Calculated properties

rev-vdW-DF2 gives the band of the antisymmetric Ge-O stretch of OH bonded to Ge (one mode per cell) at the reacting site after the step Ge-O-H* + HfCl4 → Ge-O-HfCl3* + HCl (earlier: GeCl4 binds at O-H and loses Cl as HCl, then H2O replaces the grafted group's Cl with OH, releasing HCl (three times)) on OH-terminated α-cristobalite SiO2(101) with 4.9 single Si-OH groups per nm² (1.6 nm² cell) (remark: such values missed their lab check in r2SCAN+rVV10; the product may have lower forms) a harmonic frequency ω of 777 cm^-1.